First-principles data

| Compound | Case | Functional | min. d(N–Al), adsorbate N to surface Al [Å] |
|---|---|---|---|
| Ti(NMe2)4 adsorbed on bare NiAl(110) | molecular adsorption, coverage 1.08 nm⁻² | rev-vdW-DF2 | 2.00 |